DFT results

orthorhombic ordered Ga₀.₅Al₀.₅N in Pmc2₁
functional: r2SCAN, without spin-orbit coupling, over all directions
effective mass of electrons: 0.26 m_0

orthorhombic InScTe₃ in Cmc2₁
functional: r2SCAN+rVV10, without spin-orbit coupling, over all directions
effective mass of electrons: 0.52 m_0

thortveitite-type scandium pyrogermanate
functional: r2SCAN, without spin-orbit coupling, over all directions
effective mass of electrons: 2.57 m_0

orthorhombic SrZrF₆ (strontium hexafluorozirconate) in Cmme
functional: r2SCAN+rVV10, without spin-orbit coupling, over all directions
effective mass of electrons: 9.40 m_0